DFT results

MgZn3Ge4Te12 [Pm] by DFT-PBE (remark: doubtful: it includes the strain energy of another functional's geometry) => MgGeTe3–ZnGeTe3 mixing energy (Pm endmembers as reference) 1.185 meV/atom